Formula; Case; Theory; Result
layered hexagonal (held flat) Al0.75Sc0.25N with Ca on 8.33% of the cation sites and Zr on 8.33% of the cation sites; stress-free, one quasi-random Al28Sc12Zr4Ca4N48 cell; r²SCAN+rVV10; "effective coordination number of Al 4.3; mean bond length of Al 1.981 Å; effective coordination number of Zr 4.7; mean bond length of Zr 2.112 Å; effective coordination number of Sc 4.8; mean bond length of Sc 2.125 Å"
polar orthorhombic (Pca21) HfO₂ with Al on 6.25% of the cation sites and H on 3.12% of the anion sites; fully relaxed, single Hf₃₀Al₂O₆₂H₂ SQS; r²SCAN+rVV10; "effective coordination number of Al 5.8; mean bond length of Al 1.941 Å; effective coordination number of Hf 6.7; mean bond length of Hf 2.120 Å; effective coordination number of O 3.3; mean bond length of O 2.108 Å"